First-principles data

We ran PBEsol on Ti₅₄B₃₆N₁₀ in amorphous form (liquid-quenched) (remark: some light atoms bonded to each other; a learned potential made the glass) and found that its minimum N–N interatomic distance is 2.47 angstrom, its minimum N–B nearest-neighbour separation is 1.43 angstrom, its minimum N–Ti nearest-neighbour separation is 1.91 angstrom, its minimum B–B interatomic distance is 1.62 angstrom, its minimum B–Ti nearest-neighbour separation is 2.06 angstrom and its minimum Ti–Ti interatomic distance is 2.38 angstrom.
We ran LAK with a full core hole on r²SCAN geometries on an O atom (neighbours Ga at 1.82 Å (which has 4 O), Ga at 1.83 Å (4 O), Zn at 2.06 Å (4 O); 3.9 Å from the defect) at an O vacancy (charge 0; the missing O was bonded to 1 In, 1 Ga and 1 Zn; nearest metals Zn at 1.7 Å, In at 2.0 Å, Ga at 2.6 Å, Zn at 3.2 Å and Ga at 3.6 Å) in non-crystalline In–Ga–Zn oxide with [In]:[Ga]:[Zn] = 1:3:2 (broadened by 1 eV, energy scale aligned to the experimental peak of ZnO) (remark: not checked against measurements; a learned potential made the glass) and found that its O K-edge XAS peak cross-section (1st of 3 peaks) is 0.98 Mb, its X-ray absorption cross-section σ at the 2nd of 3 O K-edge peaks is 1.08 Mb and its O K-edge XAS peak height (absolute cross section, 3rd of 3 peaks) is 0.51 Mb.
When the reaction H* + H* → H2(g) (recombinative desorption) at neighbouring atoms of two dimers in one row (Si-H and Ge-H) on otherwise clean Si₀.₅Ge₀.₅(001)-2×1 with its in-plane lattice constant fixed to that of Si (strain −2.0%) (2.36 nm² surface cell) is calculated with RPBE//r²SCAN+rVV10 (remark: not checked against measurements; includes a rearrangement after desorption; one random arrangement of the alloy), the energy required to desorb the gaseous product is -0.32 eV.
We ran TASK on a Si vacancy with added H near the interface of HfO2/SiO2 on Si0.75Ge0.25(001) strained to Si (3.1 Å into the Si₀.₇₅Ge₀.₂₅ from interface 1, its upper (001) face against SiO₂) (remark: one site in one model; one charge is only metastable; an unsure charge correction; the same calculation in HSE06 missed its lab check) and found that its thermodynamic charge transition level ε(+1/-4) referenced to the Si₀.₇₅Ge₀.₂₅ valence band maximum is -0.40 eV, its thermodynamic charge transition level ε(-2/-3) referenced to the Si₀.₇₅Ge₀.₂₅ valence band maximum is -2.51 eV and its thermodynamic charge transition level ε(-3/-4) referenced to the Si₀.₇₅Ge₀.₂₅ valence band maximum is -0.83 eV.
We ran transition-state theory on rev-vdW-DF2//r²SCAN+rVV10 on the reaction OH* + phenol → OPh* + H2O on amorphous SiO₂ with 4.1 OH/nm² (1.45 nm² supercell, gas pressure 10 Pa) (remark: this method missed its lab check on sticking probabilities; one patch of a glass that a learned potential made; the adsorbed and transition states count from slightly different forms of the surface; the slab has a lower form) and found that its Arrhenius Ea of the reaction from the adsorbed state at 250 °C is 1.34 eV and its log10(k/s⁻¹) from the adsorbed state at 250 °C is 0.3.
We ran transition-state theory on rev-vdW-DF2//r²SCAN+rVV10 on MoO2Cl2 adsorbed on a full inhibitor layer of butanal (bound by butanal → C4H7O* + ½ H2; 4.0 per nm²), less one molecule per cell, on clean W(110) (1.48 nm² supercell, gas pressure 10 Pa) (remark: not checked against measurements; with estimated vibrations) and found that its log10 θeq of the intact molecule at 400 °C, neglecting reactions is 0.0.
When an O vacancy in the interfacial region of orthorhombic Hf₀.₅Zr₀.₅O₂(100) on amorphous SiO₂ (site in the amorphous SiO₂ film, 0.6 Å off interface 1, bonds to 1 hafnium and 1 silicon) is calculated with r²SCAN (remark: one site in one model; shallow levels aren't counted; includes a wider rearrangement of the stack), the thermodynamically stable charge state at EF = E_VBM of orthorhombic Hf₀.₅Zr₀.₅O₂ is 2 e and the equilibrium defect charge state for EF at the orthorhombic Hf₀.₅Zr₀.₅O₂ CBM is 0.00 e.
When a perovskite SrTiO₃ supercell of 4 formula units with 1 Ti replaced by In and 1 H added interstitially (stress-free P1 cell, most stable ordering found, pseudocubic frame with a ≤ b ≤ c) is calculated with r²SCAN+rVV10 (remark: not checked against measurements), the a-axis lattice constant is 3.872 angstrom, the b-axis length is 3.948 angstrom, the unit cell parameter c is 4.096 angstrom, the formula-unit volume is 62.62 Å3, the average inter-octahedral bond angle at the shared anions is 166.0 deg and the largest departure of a unit-cell angle from 90° is 0.3 deg.